[the learned potential PET-MAD (on structures that it relaxed and DFT didn't)] ReOsIr in Pnma, No. 62, ion: Cu, by: interstitial: Cu interstitial migration barrier (MLIP) = 0.68 eV, energy barrier for interstitial copper migration in three dimensions from a machine-learned interatomic potential = 0.96 eV